K2PdC2 (P-3m1), neutral missing Pd atom, 30-atom cell, from the pure elements / vdW-DF-cx (remark: doubtful: it includes the strain energy of another functional's geometry) / formation enthalpy 1.32 eV
tetragonal palladium monosulfide, neutral missing Pd atom (site 2 of 3), 32-atom cell, Pd-rich / r²SCAN / formation enthalpy 2.68 eV
MgGeSSe (R3m), neutral missing S atom, 28-atom cell, from the pure elements / PBEsol (remark: doubtful: it includes the strain energy of another functional's geometry) / formation enthalpy 2.83 eV
Al4Hf2C5 (R-3m), neutral missing C atom (next to 6 Hf), 33-atom cell, from the pure elements / PW91 (remark: doubtful: it includes the strain energy of another functional's geometry) / formation enthalpy 1.67 eV
TaSn2S3Se3, neutral missing Sn atom (next to 2 S and 4 Se) in a sheet, 27-atom cell, from the pure elements / PBE / formation enthalpy 2.24 eV
PtPd2Ni3Si3 (Amm2), neutral Pd vacancy, 36-atom cell, from the pure elements / MACE-MPA-0 (machine-learned potential) / formation enthalpy 1.49 eV
Sr4Se3S (Pm-3m), neutral S vacancy, 32-atom cell, from the pure elements / PBE / formation enthalpy 4.64 eV
Co2PtPdSi4 (Pm), neutral missing Co atom (next to 2 Co, 2 Pt and 6 Si), 32-atom cell, from the pure elements / r²SCAN (remark: doubtful: it includes the strain energy of another functional's geometry) / formation enthalpy 1.96 eV
TiMoAl6 (C2/m), neutral missing Al atom (next to 8 Al, 1 Mo and 3 Ti), 24-atom cell, from the pure elements / PBEsol / formation enthalpy 2.32 eV
hexagonal tantalum diboride, neutral missing B atom, under +0.75% of biaxial strain in the (0001) plane, 24-atom cell, B-rich / MACE-MPA-0 (machine-learned potential) / formation enthalpy 0.35 eV
Hf5N5O2 (C2/m), neutral missing N atom (site 2 of 3), 36-atom cell, from the pure elements / PBE (remark: doubtful) / formation enthalpy 3.23 eV
ZrHfO4 (P-4m2), neutral Hf interstitial, 24-atom cell, from the pure elements / PBE (remark: doubtful: it includes the strain energy of another functional's geometry) / formation enthalpy 4.50 eV
ordered TiTe0.25S0.75 (P-6m2), neutral C interstitial, 32-atom cell, from the pure elements / SCAN (remark: doubtful: it includes the strain energy of another functional's geometry) / formation enthalpy 2.11 eV
InGa3Sb4 (P-43m), neutral Li interstitial, 32-atom cell, from the pure elements / PBE+D2 (remark: doubtful: it includes the strain energy of another functional's geometry) / formation enthalpy -1.10 eV
ordered GaAs0.5Sb0.5 (P3m1), neutral Sb on the As site, 36-atom cell, from the pure elements / PBE / formation enthalpy 0.29 eV
Pb3CdSSe3 (R3m), neutral Pb on the Cd site, 32-atom cell, from the pure elements / r²SCAN / formation enthalpy 0.06 eV
iron mononitride (I-4m2), neutral B interstitial, under +2.4% of biaxial strain in the (001) plane, 32-atom cell, Fe-rich / PET-OMat-S (machine-learned potential) / formation enthalpy 0.83 eV
Y2AlSi2 (C2/m), neutral missing Y atom, under +1.5% of biaxial strain in the (001) plane, 35-atom cell, from the pure elements / PBE (remark: doubtful: it includes the strain energy of another functional's geometry) / formation enthalpy 4.08 eV
GaAl2AsSb2 (Cm), neutral Ga-on-Sb antisite, 30-atom cell, from the pure elements / PBE+D3 (remark: doubtful: it includes the strain energy of another functional's geometry) / formation enthalpy 1.76 eV
rock salt magnesium monoxide, neutral missing O atom, 54-atom cell, O-rich / revTPSS (remark: doubtful: it includes the strain energy of another functional's geometry) / formation enthalpy 6.92 eV
PdNiAl3 (P3m1), neutral Al self-interstitial, 30-atom cell, from the pure elements / PBE (remark: doubtful: it includes the strain energy of another functional's geometry) / formation enthalpy 0.67 eV
SrAgAs (P63/mmc), neutral F interstitial, 24-atom cell, from the pure elements / LDA / formation enthalpy -3.91 eV
FeVTe4 (P-6m2), neutral missing Fe atom, 24-atom cell, from the pure elements / PET-OMat-S (machine-learned potential) (remark: doubtful: it includes the strain energy of another functional's geometry) / formation enthalpy 0.54 eV
InP3 (R-3m), neutral In vacancy, 32-atom cell, In-rich / PBE / formation enthalpy 2.45 eV